DFT results

HSE06 on r2SCAN+rVV10 geometries gives 2H-WSe2:Si (P63/mmc, [Si] = 6.7×10²⁰ cm⁻³, 2.08% of Se sites) (bulk layered crystal, periodic array of neutral dopants, at the undoped r2SCAN+rVV10 lattice, no spin-orbit coupling) (remark: not checked against measurements) a calculated mean in-gap impurity-band position ⟨E_IB⟩ − E_VBM of 1.09 eV, a calculated lowest energy of the dopant-induced band in the gap, referenced to the top of the valence band of 1.07 eV, a calculated E_max(in-gap impurity band) − E_v of 1.23 eV, an occupied fraction of the impurity-derived gap states of 0.0 %, a weight of the in-gap impurity states on the Si site of 27 % and a contribution from the neighbours of Si to the impurity band in the band gap of 24 %.